Simulation summary

| formula | symmetry | system | method | remark | result |
|---|---|---|---|---|---|
| BeZn4Te5 | R3m | substitutional gallium on the zinc site (Ga_Zn) (site 3 of 4), 1 out of 16 | vdW-DF2 | doubtful: it includes the strain energy of another functional's geometry | energy of substitution 1.0 eV |
| Sb2Te2SeS | P-1 | - | PBEsol+D3 | doubtful: it includes the strain energy of another functional's geometry | formation energy referenced to the C2/m phases of SbTeSe and SbTeS 4.349 meV per atom |
| Y2Cr2C3 | C2/m | (0 1 0) surface plane, 5.0-Å-thick slab | DFT-r2SCAN | - | average nearest-neighbour interatomic distance 2.035 Å; film thickness t from the outermost nuclear positions 3.666 Å; shortest nearest-neighbor distance 1.804 Å |
| Cu2GeS3 | Imm2 | (010) surface, 11.0 Å film | PET-OMat-S (machine-learned potential) | - | surface formation energy 0.3 J/m² |
| Na2H4AlO4Cl | P4/nmm | neutral aluminum-site vacancy (V_Al), periodic cell with 48 atoms | DD-RSH-CAM | - | calculated energy gap between occupied and unoccupied states 7.129 eV; net μ_spin per cell 1 Bohr magnetons; largest on-site spin moment 0.385 Bohr magnetons |
| Zr4S7Se | Cm | - | HSE06+D3 | - | calculated Eg 1.7 eV |
| SrCaGa2 | Amm2 | (010) surface, 8.5 Å film | DFT-PBEsol | - | electronic DOS in a window of about ±0.2 eV centered on the Fermi energy 0.645 states/eV per atom |
| epsilon-indium(II) selenide | P-6m2 | atomically thin sheet, 1-layer | PBEsol+D3 | - | valence band maximum below the vacuum level 6.0 eV |
| Ni4AlGe | Pmc21 | neutral Al-on-Ge antisite, 24-atom cell, from the pure elements | DFT-r2SCAN | - | formation enthalpy -0.6 eV |
| Y2Au4ZnGa3 | C222 | substitutional palladium on the gold site (Pd_Au) (site 2 of 3), 1 out of 12 | DFT-r2SCAN | - | a-axis length 6.067 Å; lattice constant b 6.070 Å; c-axis length 10.54 Å; mean distance between the dopant and its 4 nearest neighbours 2.514 Å; volume change per atom -0.622 % |
| ZrPt4Pd | Cmcm | - | EAM (force field) | - | lowest optical-branch frequency at the BZ center (negative for an imaginary mode) 48.22 cm-1 |
| In4AlP2As3 | P1 | substitutional germanium on the indium site (Ge_In) (site 2 of 4), 1 out of 12 | WC | - | calculated energy gap between occupied and unoccupied states 0.000 eV |
| Tl2TiFCl4 | P4/mmm | substitutional sulfur on the chlorine site (S_Cl), 1 out of 16 | PBE0-1/3 | - | calculated largest gap near EF 3.762 eV; calculated energy gap between occupied and unoccupied states 3.762 eV; net μ_spin per cell 3 Bohr magnetons; largest on-site spin moment 0.766 Bohr magnetons |
| YSc3Al4N8 | Cm | neutral Al vacancy (site 4 of 4), 48-atom cell, from the pure elements | SevenNet-l3i5 (machine-learned potential) | - | formation enthalpy 5.6 eV |
| ScRuGa | P-62m | neutral gallium-site vacancy (V_Ga) (next to 3 Ru and 6 Sc), periodic cell with 27 atoms | AM05 | - | electronic DOS in a window of about ±0.4 eV centered on the Fermi energy 0.571 states/eV per atom |
| ScZrP2 | R-3m | (11-20) surface plane, 9.2-Å-thick slab | DFT-r2SCAN | - | work function φ 3.8 eV |